| Crystal | Space group | Method | Energy of mixing from MnRh2Al and MnRh2Si in the Fm-3m structure [meV/atom] |
|---|---|---|---|
| Mn₄Rh₈Al₃Si | Pm3̄m, #221 | GGA-PBEsol | -19.84 |